We ran r2SCAN on α-LuAlB4 and found that its mean Bader charge on lutetium atoms is 1.70 e, its mean Bader charge on aluminum atoms is 2.23 e and its mean Bader charge on boron atoms is -0.98 e.